Simulation summary

Formula & System & Method & Remark & Result \\
\hline
Re_n cluster (n = 3) adsorbed on a 1T-phase SnS$_{2}$ monolayer & putative ground state, reactive adsorption included & r2SCAN+rVV10 & it reacts with the surface, and a lower structure may well be missing & shortest Re-Re distance within the cluster 2.54 Å; shortest distance to a surface S atom 2.30 Å; net Bader charge on the cluster 1.60 e; net Hirshfeld spin moment on the cluster 0.4 μB; adhesion energy against the free cluster frozen in this shape (positive if bound) 13.98 eV \\
5-atom Re nucleus on a Pt(111) substrate & lowest in energy among the heaped or upright isomers & r2SCAN+rVV10 & the program warned about an electronic state & shortest Re-Re distance within the cluster 2.42 Å; shortest distance to a surface Pt atom 2.56 Å; net Bader charge on the cluster 1.79 e; net Hirshfeld spin moment on the cluster 0.0 μB; adhesion energy against the free cluster frozen in this shape (positive if bound) 15.65 eV \\